Calculated properties

PBEsol gives LuTiSeO6 (P312) (at 4 GPa) (remark: doubtful: the average over energy may be far from the value at the Fermi level itself, and can even change the other way) a near-Fermi-level density of states (DOS, window half-width ≈ 0.2 eV) of 0.475 states/eV per atom.
PBEsol predicts that Sc2InAlO6 (R3) has an electron effective mass of 0.50 m0.
MACE-MPA-0 (machine-learned potential) predicts that orthorhombic In4Al2N3As3 (#25) (biaxial ε_∥ = -1%, (001) plane) (remark: doubtful: it relaxed to a cell whose proportions differ from the given one's by over 8%) has a strain energy of 0.631 meV/atom and an avg. in-plane stress (+ = tension) of -0.525 GPa.
LDA predicts that trigonal Ag4ClI3 (#156) (ε = +2% along [11-20], all other strain components zero) has a computed direct gap E_g,dir of 0.817 eV.